Computed values

At the DFT (r2SCAN) level, Al2Pd5Lu in I4/mmm (on the lattice of NpPd5Al2) shows a mean density of states in a window of roughly ±0.2 eV centred on EF of 0.271 states/eV per atom.
According to DFT (r2SCAN), Ti2N2O in C2/m (on the lattice of Zr2N2O) has a ⟨dNN⟩ of 1.996 angstrom and an average Ti-site bond length (first coordination sphere) of 2.285 angstrom.